Simulation summary

Compound  Symmetry  Method  Remark  Heat of formation [eV per atom]  measured
FeCoAl<sub>2</sub>  #123  RPA@PBEsol  doubtful: it includes the strain energy of another functional's geometry  -0.4  -
RuPd<sub>4</sub>NiSi<sub>3</sub>  #38  r2SCAN  -  -0.6  -
Bi<sub>4</sub>As<sub>3</sub>Se  #6  OFR2  -  -0.1  -
Co<sub>5</sub>PtNi<sub>2</sub>  #139  HSE06  doubtful: the run may have ended in a false, metastable or unconverged electronic or spin state  -0.2  -
MnNb<sub>4</sub>  #12  HSE06  -  0.4  -
AuAg2S2  C2/m  PBEsol  -  0.0  -
ZrPdCuTl  #216  SevenNet-0 (machine-learned potential)  -  -0.3  -
NbO-type MoN  -  SevenNet-0 (machine-learned potential)  -  -0.3  MoN (phase not stated): formation enthalpy = -17 kcal/mol